First-principles data

* zinc substituting for copper at the Σ5 (310)[001] symmetric tilt grain boundary in θ-CuAl2, one solute atom per 0.91 nm²: PBEsol (remark: not checked against measurements) E_seg,min (from a substitutional site in bulk CuAl2, negative if bound) 0.00 eV
* perovskite (KTaO3)_8 containing 2 substitutional Nb at Ta positions, one quasi-random cell, stress-free, space group Cm, pseudocubic axes a ≤ b ≤ c: PBEsol (remark: the same calculation in PBEsol on the r2SCAN+rVV10 structure missed its lab check) high-frequency dielectric constant along a 5.58, ε∞ (E ∥ b) 5.58, ε∞ (E ∥ c) 5.49
* clean rutile SnO2(110) surface, C atom (in C9H17HfN2; bonded to 3 H and N; C-N 1.45 Å; one of 3 alike) of reacted HfCp(NMe2)3 (split into C9H17HfN2 (on O) and C2H6N (on Sn)), coverage 0.78 per nm²: r²SCAN on r²SCAN+rVV10 geometries (remark: other products may be lower) net Bader charge of the carbon atom in the ground state 0.36 e, Bader charge on core-ionised C, counting the hole's positive charge -0.72 e, extra electrons in the adsorbate's Bader volumes with the core hole relative to the ground state (overestimate of charge transfer) 0.24, range (max − min) of C 1s shifts over like atoms in the initial-state approximation 0.64 eV
* Ta(NMe2)5 adsorbed on bare In0.5Ga0.5As(110), coverage 0.51 per nm², intact: rev-vdW-DF2//r²SCAN+rVV10 (remark: the same calculation in r2SCAN+rVV10 missed its lab check; the alloy is an ordered stand-in) E_ads (negative for stable adsorption) -0.92 eV
* amorphous indium gallium zinc oxide with an atomic ratio of In:Ga:Zn = 10:1:1, O atom (bonded to 2 In and 1 Ga at 1.85 to 2.11 Å), defect-free, quenched sample 7: LAK on r²SCAN geometries (remark: such values missed their lab check; a learned potential made the glass) nuclear quadrupole coupling constant C_Q of ¹⁷O 4.24 MHz
* orthorhombic Si2N2O (Cmc2_1, orthorhombic), Co-on-Si substitution (CoSi), charge 0, spin 5/2, about C1 symmetry, nucleus: O with 1 Si at 1.60 Å and 1 Co at 1.78 Å, 1.78 Å from the atom with the most spin: r²SCAN on HSE06 geometries (remark: in a test radical the isotropic part was over 25% off the all-electron value) ¹⁷O isotropic hyperfine coupling constant -22.2 MHz, anisotropic part b of the ¹⁷O hyperfine interaction (A∥ = a_iso + 2b) -2.41 MHz
* amorphous GaZnO_x (Ga/Zn = 5/1), O atom (bonded to 3 Ga at 1.89 to 1.97 Å), defect-free, quenched sample 4: LAK on r²SCAN geometries (remark: such values missed their lab check; a learned potential made the glass; the sign means little, as η is near 1) nuclear quadrupole coupling constant C_Q of ¹⁷O -4.18 MHz
* bond-breaking step Ru(CH2CHCHCH2)(CO)3* → Ru(CH2CHCHCH)(CO)3* + H* on oxygen-precovered ruthenium (0001), 10.1 O nm⁻², 1.59 nm² cell: harmonic transition-state theory on rev-vdW-DF2 (remark: this method missed its lab check on clean surfaces' barriers; a ligand is bound by another atom than usual; may be too fast, as any rise to the separated fragments isn't counted) 200 °C forward rate constant, log10(k/s⁻¹) 3.5, 300 °C forward rate constant, log10(k/s⁻¹) 5.1, 400 °C forward rate constant, log10(k/s⁻¹) 6.3
* bare w-ZnO(10-10), C atom (in C6H18N3Sn; bonded to 3 H and N; one of 6 alike) of the adsorbed product of the step Sn(NMe2)4 → Sn(NMe2)3* + NMe2*, coverage 0.75 per nm²: PBEsol ΔSCF on r²SCAN+rVV10 geometries (remark: not checked against measurements; the product may have lower forms) C 1s core-level shift relative to C bonded to 3 H and N in gas-phase Sn(NMe2)4 0.30 eV
* monoclinic HfO2 (P2_1/c, monoclinic), complex of an O vacancy defect and a W-on-Hf substitution (VO–WHf), on the O site with 4 Hf neighbours at a mean 2.20 Å, net spin 2 μB at charge +2 and 1 μB at charge +1, in a metastable form at charge +2: r2SCAN (remark: the host also self-traps holes; such barriers missed their lab check, and real ones can be far lower) classical activation energy for hole capture at charge +1, from the CC diagram 0.50 eV, Marcus barrier height for hole trapping at the defect with charge +1 0.41 eV
* cubic Ir (Fm-3m, cubic), freestanding 5.12-nm-thick (111)-oriented thin film, 23 atomic layers: PBEsol on rescaled r²SCAN geometries DOS at EF 0.949 states/(eV atom)
* amorphous indium gallium zinc oxide with an atomic ratio of In:Ga:Zn = 1:3:2, O atom (bonded to 1 In and 2 Zn; 2.84 Å from the defect) at an O vacancy holding one H (charge +1; as H on metal; the missing O was bonded to 2 In, 1 Ga and 1 Zn; nearest metals In at 2.0 Å, Zn at 2.1 Å, In at 2.4 Å, Ga at 3.0 Å and Ga at 3.3 Å): r2SCAN (remark: not checked against measurements; a learned potential made the glass; without the cell's charged background, about 0.2 eV higher per unit of positive charge; with the core hole its sign may differ) O 1s BE shift (initial state only) vs. mean O BE of the defect-free film -0.26 eV, defect-induced initial-state shift in the O 1s binding energy of the same atom -0.02 eV
* zinc-blende ZnS (F-43m, cubic), migration of the Si interstitial, path: the lowest for long-range travel, charge 0: PBEsol (remark: a doubtful electronic state; not checked against measurements) migration energy 0.56 eV
* bare β-Si3N4(0001), reaction BCl3 → BCl2* + Cl* (dissociative adsorption), 1.50 nm² cell: RPBE//r²SCAN+rVV10 (remark: not checked against measurements) reactant Ead (negative for exothermic adsorption) -0.46 eV, ΔE_rxn (separated reactants → product) -2.82 eV
* Pb at the Σ5 (310)/[001] symmetric tilt GB in body-centred cubic Mo, substituting on the most compressed Mo site, one solute atom per 0.78 nm²: r2SCAN (remark: this method missed its lab check) E_seg relative to a substitutional site in bulk Mo (negative if bound) 0.00 eV
* amorphous InZnO_x (In/Zn = 5/1), O atom (bonded to 3 In; 2.33 Å from the defect) at an O vacancy with one H 2.8 Å away (charge -1; as H on metal; the missing O was bonded to 3 In; the metals nearest to the vacant site are In at 1.5 Å, In at 1.9 Å, In at 2.3 Å, In at 2.8 Å and In at 3.4 Å): LAK on r²SCAN geometries (remark: such values missed their lab check; a learned potential made the glass; metals trap two of the electrons, and in HSE06 such forms are almost never as stable as charge +1) nuclear quadrupole coupling constant C_Q of ¹⁷O 4.97 MHz
* (101) surface of α-cristobalite SiO2 with a single-silanol density of 4.9 nm⁻², C atom (in C4H14N3Zr; bonded to 3 H and N; one of 4 alike) of the adsorbed product of the step O-Zr(NMe2)3* + NH3 → O-Zr(NH2)(NMe2)2* + HNMe2 (earlier: Zr(NMe2)4 binds at O-H and loses NMe2 as HNMe2), coverage 0.61 per nm²: PBEsol ΔSCF on r²SCAN+rVV10 geometries (remark: not checked against measurements; the product may have lower forms) ΔBE C 1s vs. isolated Zr(NMe2)4 molecule (C bonded to 3 H and N, 8-atom average) -0.13 eV
* reaction 6 Al(C2H5)3(g) + 1/2 [ScI3]2(g) → Al3Sc(s) + 3 Al(C2H5)2I(g) + 6 C2H4(g) + 6 C2H6(g): ωB97M(2) with measured sublimation enthalpies and rev-vdW-DF2's formation energy of the solid (remark: the same calculation in ωB97M-V missed its lab check) ΔH(298 K) of reaction 0.57 eV
* short-circuited W(110)/Hf0.5Zr0.5O2(001)/W(110) capacitor with a polar Pca2_1 film, 8 cation planes thick, ordered alloy, bcc W strained to fit the film, abrupt single-domain model, polarization counted from cubic fluorite, with Mg in place of all the outermost cations and 1 O removed for each outermost cation at its top interface, polarized toward the top interface: HSE06 band edges on the r²SCAN+rVV10 line-up (remark: this method missed its lab check; the film became distorted at an interface) n-type Schottky barrier with polarisation pointing away from the interface 2.04 eV, electron SBH at the interface on the head side of the polarization vector 2.75 eV, hole Schottky barrier height with polarization pointing away from the interface 3.73 eV, hole injection barrier at the electrode to which the polarization points 3.02 eV
* TiN(111) with a complete O monolayer at the would-be N positions and 1/3 ML of H bound to O, surface O atom (bonded to 3 Ti; accepting an H bond from N; 0.1 Å below the adsorbate-free surface's top heavy atom; one of 3 alike) beside reacted Hf(NMe2)4 (turned into C8H27HfN4 (with H3 from the slab, on O)), coverage 0.62 per nm²: r²SCAN on r²SCAN+rVV10 geometries (remark: an idealized termination; other products may be lower) net Bader charge of the oxygen atom in the ground state -1.28 e, range (max − min) of O 1s shifts over like atoms in the initial-state approximation 0.06 eV
* gaseous WFCl4, name: tetrachlorofluorotungsten: binary-encounter-Bethe (BEB) theory on G0W0 levels//ωB97X-D3(BJ) (remark: not checked against measurements) kiz (Maxwellian, Te = 2 eV) 3.6e-16 m³/s, kiz (Maxwellian, Te = 3 eV) 3.3e-15 m³/s, kiz (Maxwellian, Te = 5 eV) 2.4e-14 m³/s, kiz (Maxwellian, Te = 10 eV) 1.3e-13 m³/s
* Aurivillius-phase SrBi2Ta2O9 (Cmc21), interstitial Au, with the pure elements as reservoirs: r²SCAN with HSE06 band edges (remark: a lower state may be missing; not checked against measurements) formation energy with the Fermi level at midgap 2.59 eV, q minimizing the formation energy E_f(q) at EF = Eg/2 above the VBM 1 e
* anatase TiO2 (I4_1/amd, tetragonal), Cr-on-Ti substitution (CrTi), charge +2, spin 1, about Cs symmetry, nucleus: O with 1 Cr at 1.78 Å and 2 Ti at 2.02 Å, 1.78 Å from the atom with the most spin: DD-PBE0 on HSE06 geometries (remark: a lower, rearranged state exists; the ground state is unsure) ¹⁷O isotropic hyperfine coupling constant 1.92 MHz, anisotropic part b of the ¹⁷O hyperfine interaction (A∥ = a_iso + 2b) -3.74 MHz, ¹⁷O quadrupole coupling constant -2.07 MHz, net spin within the atom's Voronoi cell -0.024 electrons
* InSb (F-43m) with Si replacing 6.25% of the Sb atoms (9.0×10²⁰ cm⁻³), periodic array of neutral dopants, at the undoped r2SCAN+rVV10 lattice, no spin-orbit coupling: HSE06 on r²SCAN geometries (remark: not checked against measurements) doped-to-undoped band velocity ratio at the Fermi surface, corrected for supercell band folding 1, spectral weight of the unfolded band at the Fermi surface 98 %, Si character of the band at the Fermi surface 3.3 %, projection of the pristine host band onto the atom the dopant replaces, at the Fermi surface 4.9 %
* amorphous indium gallium zinc oxide with an atomic ratio of In:Ga:Zn = 1:4:1, O atom (of those within 4 Å) whose 1s level changes most at an O vacancy holding two H (charge 0): LAK on r²SCAN geometries (remark: such values missed their lab check; a learned potential made the glass; some sites include a lasting rearrangement of the glass) site-averaged magnitude of C_Q for ¹⁷O (8 sites) 3.25 MHz, ¹⁷O C_Q magnitude (min of 8 sites) 1.09 MHz, ¹⁷O NMR quadrupolar coupling magnitude abs(C_Q), highest of 8 sites 5.93 MHz, 1σ spread in the magnitude of C_Q(¹⁷O) across 8 sites 1.49 MHz
* AlP (F-43m) with Sn replacing 3.12% of the Al atoms (7.6×10²⁰ cm⁻³), periodic array of neutral dopants, at the undoped r2SCAN lattice, no spin-orbit coupling: LAK on r²SCAN geometries (remark: the same calculation in HSE06 missed its lab check) calculated energy gap change of the dopant-free host with an equal number of excess electrons in a homogeneous neutralizing background -0.004 eV, m*e,opt of the undoped host at matched carrier density with jellium compensation 0.450 m₀, intraband plasma frequency of the pure host at equal electron doping with a homogeneous neutralizing background 1.53 eV
* the reaction ZrF4* + SiCl3* → ZrF3* + SiCl3F* on Si-terminated ZrSi2(021) (axes c < a < b): RPBE//rev-vdW-DF2 (remark: further bonds break past the saddle) activation energy Ea (reference: reactants adsorbed separately) 1.17 eV
* hydrogenated a-SiC containing 42 atom % H (Si40C44H60 supercell), reaction Si-CH3 + CH3OH → Si-OCH3 + CH4 of one molecule with one Si-CH3 bond, at one 1.89 Å bond picked as typical, with the attacked Si bonded to 4 C, and the leaving C to 3 H and 1 Si at angles of 111°, 111° and 112° to the bond: rev-vdW-DF2 on r²SCAN+rVV10 geometries (remark: barely checked against measurements; the glass is a bond-switching model; probably about 0.2 eV too low, to judge by coupled cluster on molecules) energy of the transition state with respect to the separated reactants (free molecule and glass) 2.63 eV, transition-state energy above the molecule's lowest state beside the bond 2.02 eV
* oxidation of the Ga–P bond in the GaP cluster model Ga(OH)2(H2O)-PH2 by H2O2 in aqueous solution, 4 further explicit waters, etchant at 1 mol/L, multistep oxidation: ωB97M-V/SMD//B3LYP-D4 (remark: this method missed its lab check; probably too high, as this functional overestimates saddles with a long O-O bond; includes the metal's uptake of water; the metal may hold too few waters) electronic energy of the third transition state relative to the separated reactants (P-O forms, Ga-P breaks, O-O breaks and H transfer) 54.9 kJ/mol
* gaseous AsS, name: arsenic monosulfide: binary-encounter-Bethe (BEB) theory on G0W0 levels//ωB97X-D3(BJ) (remark: not checked against measurements) total ionization cross section at an incident electron energy of 50 eV 8.25 Å², total ionization cross section at an incident electron energy of 70 eV 8.10 Å², total ionization cross section at an incident electron energy of 100 eV 7.39 Å², total ionization cross section at an incident electron energy of 200 eV 5.34 Å², total ionization cross section at an incident electron energy of 500 eV 2.92 Å², total ionization cross section at an incident electron energy of 1000 eV 1.71 Å²
* one P atom on free-standing monolayer 1H-MoS2 with O in place of one S of the upper face: r²SCAN+rVV10 (remark: bonds of the sheet break open; a trap on the path costs more to leave; the atom probably desorbs more easily than it passes) zero-point correction to the barrier to pass through the sheet from where it lands (from above) 0.00 eV
* tetragonal P42/nmc Hf0.5Zr0.5O2 with Y substituting 12.5% of the cation sites and charge-compensating vacancies on 3.12% of the O sites, clamped to the polar phase's (111) plane at 0% biaxial strain, in its own lowest orientation, one quasi-random Hf14Zr14Y4O62 cell: r2SCAN (remark: the same calculation in r2SCAN+rVV10 missed its lab check; the tetragonal cell is distorted, and is tetragonal only on average) film energy relative to the polar orthorhombic phase (Pca2_1) film -15.2 meV per formula unit